DFT results

Within DFT-r2SCAN, monoclinic In7OsAs8S32 [C2] is found to have a density of 3.45 g cm⁻³, an energy relative to the most stable decomposition products of 122 meV per atom and an atomisation energy per atom of 3.22 eV/atom.
Cu2MoBr6 [C2/m] was studied in r²SCAN+rVV10, where its density equals 5.21 g cm⁻³, its energy relative to the most stable decomposition products equals 22 meV per atom, its atomisation energy per atom equals 3.12 eV/atom and its density of states at the Fermi level equals 0.54 per eV per atom.
tetragonal ErCo2Si2 [I4/mmm] was studied in DFT-r2SCAN, where its density equals 8.01 g cm⁻³, its energy relative to the most stable decomposition products equals -94 meV per atom and its density of states at the Fermi level equals 0.41 per eV per atom.
Within r²SCAN+U, CaWO4 [I41/a] is found to have a density of 6.13 g cm⁻³ and an energy relative to the most stable decomposition products of -127 meV per atom. When it is measured, the density is 6.1 g/cm³ (scheelite, specific gravity).
monoclinic Hf12Sn3TaO32 [C2] was studied in DFT-r2SCAN, where its density equals 9.01 g cm⁻³, its energy relative to the most stable decomposition products equals 64 meV per atom and its atomisation energy per atom equals 7.19 eV/atom.
tetragonal Fe2Zn3 [I4/mmm] was studied in DFT-r2SCAN, where its density equals 7.83 g cm⁻³, its energy relative to the most stable decomposition products equals 45 meV per atom, its atomisation energy per atom equals 2.73 eV/atom and its density of states at the Fermi level equals 0.45 per eV per atom.
LiMoN2 [P63/mmc] was studied in DFT-r2SCAN, where its density equals 5.72 g cm⁻³, its energy relative to the most stable decomposition products equals 98 meV per atom, its atomisation energy per atom equals 4.84 eV/atom and its density of states at the Fermi level equals 0.54 per eV per atom.
Within DFT-r2SCAN, orthorhombic MoBe [Cmcm] is found to have a density of 7.54 g cm⁻³, an energy relative to the most stable decomposition products of 25 meV per atom, an atomisation energy per atom of 4.94 eV/atom and a density of states at the Fermi level of 0.17 per eV per atom.
Within DFT-r2SCAN, orthorhombic Sc11Ga20RuO48 [F222] is found to have a density of 5.35 g cm⁻³, an energy relative to the most stable decomposition products of 78 meV per atom and an atomisation energy per atom of 5.63 eV/atom.
rhombohedral Cd2Al2O5 [R3m] was studied in DFT-r2SCAN, where its density equals 5.68 g cm⁻³, its energy relative to the most stable decomposition products equals 247 meV per atom and its atomisation energy per atom equals 4.76 eV/atom.
Within DFT-r2SCAN, thortveitite-type In2Ge2O7 [C2/m] is found to have a density of 5.66 g cm⁻³, an energy relative to the most stable decomposition products of -5 meV per atom and an atomisation energy per atom of 4.79 eV/atom.
tetragonal CaAg2Bi2 [P4/nmm] was studied in DFT-r2SCAN, where its density equals 8.12 g cm⁻³, its energy relative to the most stable decomposition products equals 122 meV per atom, its atomisation energy per atom equals 2.74 eV/atom and its density of states at the Fermi level equals 0.24 per eV per atom.
Within r²SCAN+rVV10, rhombohedral K3TlPr4Te8 [R-3m] is found to have a density of 5.30 g cm⁻³ and an energy relative to the most stable decomposition products of 0 meV per atom.
Within DFT-r2SCAN, Cu7AgP16 [P1] is found to have a density of 4.44 g cm⁻³, an energy relative to the most stable decomposition products of 14 meV per atom and an atomisation energy per atom of 3.66 eV/atom.
Within DFT-PBEsol, sphalerite-type CdSe is found to have a density of 5.65 g cm⁻³ and an energy relative to the most stable decomposition products of -326 meV per atom. When it is measured, the density is 5.66 g/cm³ (zinc blende).
Dy2Cd7 [P-3m1] was studied in DFT-r2SCAN, where its density equals 9.09 g cm⁻³, its energy relative to the most stable decomposition products equals 51 meV per atom and its density of states at the Fermi level equals 0.37 per eV per atom.
orthorhombic Sc6CoCu5 [Immm] was studied in r²SCAN+rVV10, where its density equals 5.40 g cm⁻³, its energy relative to the most stable decomposition products equals 11 meV per atom, its atomisation energy per atom equals 4.51 eV/atom and its density of states at the Fermi level equals 0.63 per eV per atom.
stumpflite (PtSb) was studied in DFT-r2SCAN, where its density equals 12.57 g cm⁻³, its energy relative to the most stable decomposition products equals 10 meV per atom, its atomisation energy per atom equals 4.52 eV/atom and its density of states at the Fermi level equals 0.45 per eV per atom.
Within r²SCAN+rVV10, triclinic Ag8Hg16In7ZrSe32 [P1] is found to have a density of 6.87 g cm⁻³, an energy relative to the most stable decomposition products of 54 meV per atom, an atomisation energy per atom of 2.68 eV/atom and a density of states at the Fermi level of 0.05 per eV per atom.
orthorhombic Mg6Ni [Cmcm] was studied in DFT-r2SCAN, where its density equals 2.45 g cm⁻³, its energy relative to the most stable decomposition products equals 22 meV per atom, its atomisation energy per atom equals 2.16 eV/atom and its density of states at the Fermi level equals 0.37 per eV per atom.
Within DFT-r2SCAN, antiperovskite Mg3SbN is found to have a density of 4.23 g cm⁻³, an energy relative to the most stable decomposition products of -37 meV per atom and an atomisation energy per atom of 3.25 eV/atom.
orthorhombic LaMnSi2 [Cmcm] was studied in DFT-r2SCAN, where its density equals 5.29 g cm⁻³, its energy relative to the most stable decomposition products equals -2 meV per atom, its atomisation energy per atom equals 4.78 eV/atom and its density of states at the Fermi level equals 0.38 per eV per atom.
Within DFT-r2SCAN, hexagonal V4SiC2 [P6_3/mmc] is found to have a density of 5.54 g cm⁻³, an energy relative to the most stable decomposition products of 86 meV per atom, an atomisation energy per atom of 6.09 eV/atom and a density of states at the Fermi level of 0.51 per eV per atom.
trigonal Sc3SbSe2 [P-3m1] was studied in r²SCAN+rVV10, where its density equals 5.28 g cm⁻³, its energy relative to the most stable decomposition products equals 36 meV per atom, its atomisation energy per atom equals 5.07 eV/atom and its density of states at the Fermi level equals 0.50 per eV per atom.